Calculated properties

harmonic transition-state theory on r2SCAN+rVV10//rev-vdW-DF2 gives HF* decomposition into F* + H* on aluminum/iridium-terminated IrAl(110) with 11.7 F per nm² already adsorbed (in-plane cell area 1.02 nm²) (remark: the same calculation in rev-vdW-DF2 missed its lab check on clean surfaces' barriers; the layer has a lower arrangement that the search missed; the surface itself rearranges; counts from the reactant's rearranged layer; the top may be too high, as its layer is in a higher form than the reactant's; may include a further rebuilding of the surface; any barrier to entering the layer is left out) a decadic logarithm of the reactive sticking coefficient at 300 °C in the absence of blocking by the layer of -0.2.

harmonic transition-state theory on r2SCAN+rVV10//rev-vdW-DF2 predicts that the reaction (CH3)2NNH2* → CH3N(CH2)NH2* + H* on Mo(110) precovered with 5.3 I per nm² (1.12 nm² cell) (remark: the same calculation in rev-vdW-DF2 missed its lab check on clean surfaces' barriers; the barrier may be too high, as the path starts above the reactants' lowest state; any barrier to entering the layer is left out; may be too fast, as any rise to the separated fragments isn't counted) has a decadic logarithm of the reactive sticking coefficient at 300 °C in the absence of blocking by the layer of -3.5.

harmonic transition-state theory on optB88-vdW//rev-vdW-DF2 predicts that the reaction Ni(CH2CHCH2)(Cp)* → Ni(CH2CCH2)(Cp)* + H* on Ni-terminated δ-Ni2Si(100) (axes b < a < c) precovered with 22.9 Ni per nm² (1.05 nm² cell) (remark: the same calculation in rev-vdW-DF2 missed its lab check on clean surfaces' barriers; the program warned about an electronic state; may be too fast, as any rise to the separated fragments isn't counted) has a log10 γ at 300 °C, γ = reaction probability per gas-surface collision of 0.0.

harmonic transition-state theory on optB88-vdW//rev-vdW-DF2 gives the reaction Ru(acac)2(CO)2* → Ru(acac)(CO)2* + acac* on Al-terminated RuAl(100) precovered with 14.9 Al per nm² (1.61 nm² cell, acac: acetylacetonate) (remark: the same calculation in rev-vdW-DF2 missed its lab check on clean surfaces' barriers; the layer is metastable; DFT didn't follow the whole path; may be too fast, as any rise to the separated fragments isn't counted) a log10 γ at 300 °C, γ = reaction probability per gas-surface collision of 0.0.

harmonic transition-state theory on r2SCAN+rVV10//rev-vdW-DF2 predicts that BH₃(a) → BH₂(a) + H(a) on the Ru(0001) surface with a preadsorbed chlorine density of 6.9 atoms/nm² (in-plane cell area 1.02 nm²) (remark: the same calculation in rev-vdW-DF2 missed its lab check on clean surfaces' barriers; the saddle has no imaginary mode on a rigid slab; any barrier to entering the layer is left out; the saddle is mainly another motion than the bond's breaking) has a decadic logarithm of the reactive sticking coefficient at 300 °C in the absence of blocking by the layer of 0.0.

harmonic transition-state theory on r2SCAN+rVV10//rev-vdW-DF2 predicts that the reaction Ta(CH3)3Cl2* → Ta(CH3)3Cl* + Cl* on Al-terminated Al3Ta(110) precovered with 17.9 Ta per nm² (1.4 nm² cell) (remark: the same calculation in rev-vdW-DF2 missed its lab check on clean surfaces' barriers; may be too fast, as any rise to the separated fragments isn't counted) has a log10 γ at 300 °C, γ = reaction probability per gas-surface collision of 0.0.

harmonic transition-state theory on RPBE//rev-vdW-DF2 predicts that SiH₂Cl₂(ads) → SiH₂Cl(ads) + Cl(ads) on RhSi(011) (MnP structure, b < a < c), Si termination, Si precoverage 12.6 nm⁻² (in-plane cell area 1.58 nm²) (remark: the search may have missed a lower arrangement of the layer) has a log10 γ at 300 °C, γ = reaction probability per gas-surface collision of -12.5.

harmonic transition-state theory on rev-vdW-DF2 gives the reaction SiH3Cl* → SiH2Cl* + H* on Si-terminated NbSi2(10-12) precovered with 7.8 CH3 per nm² (1.53 nm² cell) (remark: this method missed its lab check on clean surfaces' barriers; the surface itself rearranges; the layer rearranges into a higher form than its reference, and a lower one may exist; may include a further rebuilding of the surface; any barrier to entering the layer is left out) a decadic logarithm of the reactive sticking coefficient at 300 °C in the absence of blocking by the layer of -1.6.

harmonic transition-state theory on rev-vdW-DF2 gives the surface reaction MoCl₄* → MoCl₃* + Cl* on silicon-terminated tetragonal MoSi₂(112) precovered with 6.5 CH₃/nm² (in-plane cell area 1.24 nm²) (remark: this method missed its lab check on clean surfaces' barriers; the layer has a lower arrangement that the search missed; the surface itself rearranges; the layer rearranges into a higher form than its reference, and a lower one may exist; may include a further rebuilding of the surface; may be too fast, as any rise to the separated fragments isn't counted) a decadic logarithm of the reactive sticking coefficient at 300 °C in the absence of blocking by the layer of -2.5.

harmonic transition-state theory on rev-vdW-DF2 predicts that the reaction IrCp(CO)2* → Ir(CO)2* + (Cp)* on Ir(211) precovered with 5.5 H per nm² (in-plane cell area 1.82 nm²) (remark: this method missed its lab check on clean surfaces' barriers; the saddle is mainly another motion than the bond's breaking; may be too fast, as any rise to the separated fragments isn't counted) has a decadic logarithm of the reactive sticking coefficient at 300 °C in the absence of blocking by the layer of 0.0.

harmonic transition-state theory on RPBE//rev-vdW-DF2 predicts that the reaction Co(Me-amd)2* → Co(CH3NC(CH3)NCH2)(Me-amd)* + H* on Co/Si-terminated CoSi(100) precovered with 2.6 Me-amd per nm² (1.56 nm² cell, Me-amd: N,N'-dimethylacetamidinate) (remark: the surface itself rearranges; the layer rearranges into a higher form than its reference, and a lower one may exist; any barrier to entering the layer is left out; may be too fast, as any rise to the separated fragments isn't counted) has a decadic logarithm of the reactive sticking coefficient at 300 °C in the absence of blocking by the layer of -50.0.

harmonic transition-state theory on RPBE//rev-vdW-DF2 predicts that Rh(CH₂CHCH₂)(CO)₂* dissociation into Rh(CH₂CHCH₂)(CO)* and CO* on O-precovered Rh(111) (7.9 O/nm²) (in-plane cell area 1.01 nm²) (remark: the saddle has no imaginary mode on a rigid slab; the layer rearranges into a higher form than its reference, and a lower one may exist; the search may have missed a lower arrangement of the layer; may be too fast, as any rise to the separated fragments isn't counted) has a decadic logarithm of the reactive sticking coefficient at 300 °C in the absence of blocking by the layer of -9.9.